Calculated properties

a shorted capacitor of polar (Pca21) Hf0.5Zr0.5O2 (001) between W(110) electrodes, 8 cation planes thick, ordered alloy, bcc W strained to fit the film, abrupt single-domain model, polarization counted from cubic fluorite, with 1/2 O removed and 1/2 N added for each outermost cation at its top interface, at the bottom electrode; r2SCAN+rVV10 (remark: this method missed its lab check; includes any change in the interface's bonding); ferroelectric modulation of the electron barrier height (polarisation away from minus towards the electrode) -0.56 eV; effective screening length λ_eff -0.045 angstrom
gas-phase dissociation CoCp(CO)(thf)⁺ → CoCp(CO) + THF⁺, thf: tetrahydrofuran; ωB97M-V//ωB97X-D3(BJ) (remark: not checked against measurements); energy change on dissociation at 0 K 3.95 eV
adsorbate-free TiN(100), ordered monolayer of the amine C10H6F17N (R-NH2 → RNH2*, R = 1H,1H,2H,2H-perfluorodecyl), coverage 3.74 molecules nm⁻², 2 per surface cell; r2SCAN+rVV10 on rev-vdW-DF2 geometries (remark: not checked against measurements); energy change per molecule on reaction of the gas with the uncoated surface (negative if energy is released) -1.78 eV; substrate work function before coating 2.78 eV
amorphous Ga-Zn mixed oxide with a molar Ga-to-Zn ratio of 5:1, Ga atom (bonded to 4 O; 2.70 Å from the defect) at an O vacancy holding one H (charge -1; as H on metal; the missing O was bonded to 3 Ga; nearest metals Ga at 1.8 Å, Ga at 1.8 Å, Ga at 1.9 Å, Zn at 3.6 Å and Ga at 3.6 Å); r2SCAN (remark: such values missed their lab check; a learned potential made the glass; metals trap two of the electrons); ⁷¹Ga NMR quadrupolar coupling parameter C_Q 19.5 MHz; quadrupolar asymmetry parameter η_Q 0.05
corundum (Al2O3), yttrium-vacancy pair (Y_Al–Va_O), charge-state-specific ground-state geometry; DD-r2SCAN (remark: not checked against measurements); relaxation volume ΔV_rel of the 0 charge state 9.3 Å^3; slope of the defect formation energy versus biaxial strain in the (001) plane (tensile positive) for charge state 0 -359 meV/%; strain derivative of the defect formation energy for uniaxial stress along [100] (tensile strain positive), charge state 0, minimum over defect orientations -132 meV/%; dE_f/dε for uniaxial stress ∥ [100] (ε > 0 in tension, q = 0, max. over orientations) -121 meV/%
adsorbed CHOH on Ru(0001) with preadsorbed CH2CHCH2 at 2.9 per nm², cell cross-section 1.02 nm^2; rev-vdW-DF2 (remark: this method missed its lab check on clean surfaces; an adsorbed state may be short-lived); ΔE_form with CH4, H2O and H2 gases as the energy reference 1.44 eV; coverage-induced change in adsorption energy from the clean surface (positive if weaker) 0.30 eV
rutile SnO2, nitrogen incorporated on the oxygen sublattice (N_O), total magnetization (μB): 2 for q = +1, 1 for q = 0; HSE06 (remark: one charge is never the lowest (negative U); such values missed their lab check); effective phonon frequency ħΩ for charge state +1 in the +1/0 configuration coordinate diagram 24 meV; ΔE_rel at q = 0, initial geometry q = +1 1.33 eV; dimensionless Huang–Rhys coupling constant S for the defect relaxing in charge state 0 from its charge +1 geometry 34; effective phonon frequency ħΩ for charge state 0 in the +1/0 configuration coordinate diagram 35 meV; FWHM at 0 K of the luminescence from electron capture by a centre of charge +1 0.56 eV
ordered In0.25Al0.75As (space group #215), ruthenium incorporated on the indium sublattice (Ru_In), ordered phase of the alloy; r2SCAN with HSE06 band edges; zero-phonon line for electron capture in charge state +1 1.22 eV; reorganization energy for electron capture by the q = +1 defect 0.19 eV; mean phonon energy of the q → q − 1 electron-capture transition with q = +1 29 meV; lower limit on the Huang–Rhys factor for electron capture by a center of charge +1 6.5; classical ΔE_b for nonradiative electron capture at charge +1 1.39 eV; FWHM at room temperature of the luminescence from electron capture by a centre of charge +1 0.24 eV
Tm-doped antipolar orthorhombic Pbca ZrO2 with 6.25% Tm on the cation sites and 1.56% charge-compensating O vacancies on the O sites, 0 GPa, Zr30Tm2O63 quasirandom supercell, single configuration; r2SCAN+rVV10 (remark: not checked against measurements); shortest pseudocubic lattice parameter 5.046 angstrom; middle pseudocubic lattice parameter 5.109 angstrom; maximum pseudocubic lattice parameter 5.269 angstrom
As1 Ga1, carbon-vacancy pair (C_As–Va_As), total magnetization (μB): 1 for q = +1, 0 for q = 0; DD-r2SCAN (remark: one charge is never the lowest (negative U); from an extrapolated curve; such values missed their lab check); ΔE_rel at q = +1, initial geometry q = 0 0.72 eV
interstitial H near the SiO2/Si0.5Ge0.5(001) interface, with the Si0.5Ge0.5 strained to Si, 0.6 Å deep in the amorphous SiO2 measured from interface #1, number of Si bonds 2 for charge +1 e and 1 for charge -1 e; TASK (remark: one site in one model; one charge is only metastable; its rebonding leaves an atom further out short of a bond; the same calculation in HSE06 missed its lab check); (+1/0) charge transition level above the VBM of Si0.5Ge0.5 -0.08 eV; (+1/-1) charge transition level above the VBM of Si0.5Ge0.5 -0.06 eV; (0/-1) charge transition level above the VBM of Si0.5Ge0.5 -0.05 eV
reaction MoBr4* + SiI3* → MoBr3* + SiBrI3* on Si-terminated hexagonal MoSi2(10-11); optB88-vdW//rev-vdW-DF2 (remark: the same calculation in rev-vdW-DF2 missed its lab check; the surface itself rearranges; an adsorbate has partly split; close to its periodic image, so may depend on the cell's size; the path's real top is probably higher; only an estimate, as no saddle converged; further bonds break past the saddle); E_act vs. separately adsorbed reactants 0.93 eV
InGaZnO4 in the amorphous state, O atom (neighbours Zn at 1.94 Å (which has 3 O), Ga at 1.97 Å (5 O), Zn at 2.10 Å (5 O), In at 2.20 Å (6 O); 3.04 Å from the defect) at an O vacancy with one H 3.5 Å away (charge 0; as H on metal; the missing O was bonded to 1 In, 1 Ga and 2 Zn; the metals nearest to the vacant site are Zn at 1.6 Å, Ga at 2.1 Å, Zn at 2.2 Å, Zn at 2.2 Å and Zn at 3.6 Å); HSE06 on r2SCAN geometries (remark: a learned potential made the glass; this form is never the stable one in HSE06); spin-up minus spin-down s-electron count in the atomic PAW sphere 0.002 electrons; p-projected spin density integrated over the atomic PAW sphere 0.029 electrons
bare m-HfO2(001) surface, ordered monolayer of the phosphonic acid C11H23O3P (R-PO(OH)2 → RPO3H* + H*, R = undec-10-enyl, H* on a surface anion), coverage 2.53 molecules nm⁻², 2 per surface cell; BEEF-vdW on rev-vdW-DF2 geometries (remark: not checked against measurements; the surface may rebuild to a lower form; protons moved, so the layer isn't quite the equation's product; includes a rearrangement of the surface); energy change per molecule on reaction of the gas with the uncoated surface (negative if energy is released) -3.46 eV
Nb2O5 in the amorphous state, reaction Nb-O + H2S → Nb-SH + H-O of one molecule with one Nb-O bond, one bond chosen for product stability, 1.83 Å long, coordination 5 O at the attacked Nb and 2 Nb at the leaving O, angle at that O 109°; r2SCAN on r2SCAN+rVV10 geometries (remark: not checked against measurements; a learned potential made the glass; the search is unsure in glasses with a metal); relative energy ΔE of the reactant complex (free gas + empty glass = 0) 0.17 eV
W self-diffusion along the Σ9 (221)[1-10] symmetric tilt grain boundary in bcc W; RPBE (remark: the same calculation in r2SCAN missed its lab check); E_vf of W 0.75 eV